Task: estimate the MS2 result for neutral antisite Li on the Sc sublattice in LiScNiSi [F-43m] (vs. pure elements, 32 atoms/cell) (remark: doubtful: it includes the strain energy of another functional's geometry).
Answer: defect formation enthalpy ΔH_f 1.50 eV

Q: What does HSE06 hybrid DFT give for a (010)-oriented surface of Ru5Pt2 [Immm] (film thickness 5.7 Å)?
A: The near-Fermi-level density of states (DOS, window half-width ≈ 0.2 eV) is 0.833 states/eV per atom.

Task: estimate the HSE06 hybrid DFT result for a (110)-oriented surface of TiVMoCo [P4mm] (film thickness 6.4 Å).
Answer: calculated band gap E_g 0.00 eV

Task: estimate the r2SCAN+SOC result for CaY2Ag6 [P6/mmm] (remark: doubtful: it includes the strain energy of another functional's geometry).
Answer: formation enthalpy -0.26 eV atom⁻¹

Q: What does DFT (PBEsol) give for As incorporated on the Se sublattice (site 2 of 7) in GeGa4Se7 [Pc] (1-in-28 replacement) (remark: doubtful: the moment doesn't fit the electron count, so bands are partly filled on this k-mesh)?
A: The total spin moment per cell is 0.744 Bohr magnetons and the highest spin moment of any atom is 0.160 Bohr magnetons.

Task: estimate the DFT (PBEsol) result for a (10-10)-oriented surface of FeCo4Pt [P6/mmm] (film thickness 10.4 Å).
Answer: near-Fermi-level density of states (DOS, window half-width ≈ 0.2 eV) 0.915 states/eV per atom, spin polarisation in the vicinity of the Fermi level -61.67 % and highest spin moment of any atom 2.704 Bohr magnetons

Task: estimate the r2SCAN meta-GGA result for the (101) surface of Ba5Zn4Ga [P4/mmm] (11.7 Å film).
Answer: work function Φ 2.77 eV

Q: What does optB88-vdW give for ordered Zr1.5Ti0.5B [Cm]?
A: The volume per atom is 15.9 Å^3/atom.

Task: estimate the r2SCAN meta-GGA result for the (010) surface of PdZn5 [Cmmm] (5.8 Å film).
Answer: work function Φ 4.41 eV

Q: What does PET-MAD-S 1.6 (machine-learned potential) give for Sc incorporated on the Hf sublattice in HfTi5C3 [C2/m] (1-in-4 replacement)?
A: The substitution energy is 0.37 eV.

Task: estimate the DFT (PBEsol) result for RhPtCu2 [R3m].
Answer: formation enthalpy -0.01 eV atom⁻¹

Task: estimate the SevenNet-l3i5+D3(BJ) (machine-learned potential) result for SrGeOSe2 [P2_12_12_1].
Answer: lowest zone-center optical phonon frequency (negative if imaginary) 24.93 cm-1

Q: What does PET-OMat-S (machine-learned potential) give for Sb incorporated on the S sublattice (site 2 of 3) in ordered MgPb2S1.5Se1.5 [P1] (1-in-6 replacement)?
A: The substitution energy is 2.07 eV.

Task: estimate the r2SCAN meta-GGA result for Ba3Ga2Si2 [C2/m].
Answer: unit cell dimension a 6.633 Å, cell length b 19.77 Å and c lattice constant 4.265 Å

Task: estimate the PET-MAD-S 1.6 (machine-learned potential) result for a neutral Si vacancy (site 13 of 13) in Sn3Si13 [Cm] (48-atom cell, Sn-rich).
Answer: defect formation enthalpy ΔH_f 3.76 eV

Task: estimate the DFT (PBEsol) result for Zn incorporated on the In sublattice in CaAu2In [P6_3/mmc] (1-in-8 replacement).
Answer: near-Fermi-level density of states (DOS, window half-width ≈ 0.4 eV) 0.392 states/eV per atom

Task: estimate the r2SCAN+rVV10 result for a (100)-oriented surface of CdNiF4 [Cmmm] (film thickness 10.4 Å).
Answer: total magnetic moment per atom 0.33 μB/atom

Q: What does HSE06 hybrid DFT give for a (11-20)-oriented surface of BaAlSnH [P3m1] (film thickness 6.9 Å)?
A: The surface energy per unit area is 0.77 J/m^2.

Q: What does DFT (PBEsol) give for Pb substituting for Sn in CuSn2 [Fm-3m] (1 in 16)?
A: The substitution energy is 0.30 eV.

Task: estimate the r2SCAN+rVV10 result for CoSn2 [I4/mcm].
Answer: near-Fermi-level density of states (DOS, window half-width ≈ 0.2 eV) 0.441 states/eV per atom

Q: What does r2SCAN meta-GGA give for Hf3Zr4N7 [R3]?
A: The unit cell dimension a is 8.530 Å and the c lattice constant is 7.905 Å.

Q: What does r2SCAN+D3(BJ)-ATM give for S substituting for O (next to 6 Cd) in Cd4HgO5 [C2/m] (1 in 15)?
A: The substitution energy is 1.63 eV.

Q: What does DFT (PBEsol) give for a (10-10)-cut slab of BaCa3Pd (≈14-Å-thick layer with the outermost Ba substituted by Sr, indices in the ordered crystal's lattice basis)?
A: The mean nearest-neighbour distance is 3.062 Å, the thickness t measured between outermost atomic centres is 11.61 Å and the nearest-neighbour separation between a substitutional atom and the host film is 3.983 Å.

Task: estimate the rVV10 result for a free-standing 2D crystal of Sn2HfSiO6 [R3] (3 layers thick).
Answer: cleaving energy 0.36 J/m^2